vdW-DF2 gives Sc6Zn6Sn2Si in #12 (remark: doubtful: it includes the strain energy of another functional's geometry) a mixing energy relative to Sc2Zn2Sn and Sc2Zn2Si in the Cmmm structure of 10.59 meV atom⁻¹.